DFT results

According to optB88-vdW, tetragonal Ba<sub>2</sub>TiSnO<sub>6</sub> in P4/mmm (+2.4% biaxial strain parallel to (001), zero out-of-plane strain) has an energy relative to the unstrained structure of 16.40 meV/atom and a direction-averaged in-plane stress σ<sub>ip</sub> (positive for tension) of 7.869 GPa.

At the MACE-MPA-0 (machine-learned potential) level, orthorhombic GeSi<sub>4</sub>C<sub>4</sub>Sn in Imm2 (+2% isotropic strain within the (001) plane) shows an energy relative to the unstrained structure of 6.734 meV/atom and a direction-averaged in-plane stress σ<sub>ip</sub> (positive for tension) of 3.998 GPa.

At the PBE level, karrooite (MgTi2O5) in Cmcm (+0.5% biaxial strain in the (001) plane) shows an energy relative to the unstrained structure of 0.535 meV/atom and a direction-averaged in-plane stress σ<sub>ip</sub> (positive for tension) of 1.739 GPa.

According to r²SCAN, tetragonal Al<sub>2</sub>PAs in P-4m2 (strained +1.5% in shear between [001] and [110]) has an energy relative to the unstrained structure of 0.954 meV/atom and a shearing stress (τ) of 0.940 GPa.

At the PBEsol level, orthorhombic AuAg<sub>2</sub>Bi<sub>2</sub> in Cmce (+2.4% isotropic strain within the (100) plane) shows an energy relative to the unstrained structure of 7.782 meV/atom and a direction-averaged in-plane stress σ<sub>ip</sub> (positive for tension) of 1.680 GPa.

According to PET-OMat-S+D3(BJ) (machine-learned potential), In3P2As in Cm (-2% biaxial strain in the (001) plane) has an energy relative to the unstrained structure of 7.678 meV/atom and a direction-averaged in-plane stress σ<sub>ip</sub> (positive for tension) of -2.368 GPa.

According to PBEsol, monoclinic Ge<sub>3</sub>Sn<sub>2</sub>SiN<sub>8</sub> in Pm (+2% [100] uniaxial strain) has an energy relative to the unstrained structure of 2.346 meV/atom and an axial stress under uniaxial loading (tensile positive) of 2.975 GPa.

According to r²SCAN, 4H-SiC in P6<sub>3</sub>mc (+2.4% isotropic strain within the (0001) plane) has an energy relative to the unstrained structure of 21.80 meV/atom and a direction-averaged in-plane stress σ<sub>ip</sub> (positive for tension) of 13.42 GPa.

At the MACE-MPA-0 (machine-learned potential) level, LiMg6InO8 in P4/mmm (+1.5% biaxial strain in the (110) plane, other dimensions held) shows an energy relative to the unstrained structure of 4.983 meV/atom and a direction-averaged in-plane stress σ<sub>ip</sub> (positive for tension) of 5.080 GPa.

According to PBEsol, trigonal MgGeN<sub>2</sub> in P3m1 (+1% isotropic strain within the (0001) plane) has an energy relative to the unstrained structure of 2.194 meV/atom and a direction-averaged in-plane stress σ<sub>ip</sub> (positive for tension) of 3.021 GPa.

At the MACE-MPA-0 (machine-learned potential) level, rhombohedral Ti<sub>2</sub>CSi in R-3m (+1.5% isotropic strain within the (10-10) plane) shows an energy relative to the unstrained structure of 4.543 meV/atom and a direction-averaged in-plane stress σ<sub>ip</sub> (positive for tension) of 3.678 GPa.

According to PBEsol, a two-dimensional crystal of ReNbS<sub>2</sub>Te<sub>2</sub> (+2.4% equibiaxial in-plane strain) has an energy relative to the unstrained structure of 13.68 meV/atom and a mean in-plane 2D stress (positive = tensile) of 2.881 N/m.

At the GFN1-xTB (tight binding) level, rhombohedral Ti<sub>4</sub>C<sub>3</sub> in R3m (+2% [0001] uniaxial strain, lateral dimensions fixed) shows an energy relative to the unstrained structure of 5.520 meV/atom and an axial stress under uniaxial loading (tensile positive) of 7.544 GPa.

According to PBEsol, monoclinic LiGaS<sub>2</sub> in P2<sub>1</sub> (+3.6% [100] uniaxial strain) has an energy relative to the unstrained structure of 3.924 meV/atom and an axial stress under uniaxial loading (tensile positive) of 1.844 GPa.

According to MEAM (force field), rhombohedral MgAl in R-3m (-3% [1-100] uniaxial strain, lateral dimensions fixed) has an energy relative to the unstrained structure of 4.589 meV/atom and an axial stress under uniaxial loading (tensile positive) of -2.560 GPa.

At the PBE level, trigonal GaAlN<sub>2</sub> in P3m1 (-1.6% isotropic strain within the (10-10) plane) shows an energy relative to the unstrained structure of 6.956 meV/atom and a direction-averaged in-plane stress σ<sub>ip</sub> (positive for tension) of -6.296 GPa.